TiVMo2Pd2 (Imma) was studied in WC, where its density of states within about 0.4 eV of the Fermi level equals 0.710 states/eV per atom.

Within DFT-r2SCAN, the (110) face of Ta3MoSi2 (Fmm2) (4.3 Å film) is found to have a density of states within about 0.2 eV of the Fermi level of 0.631 states/eV per atom.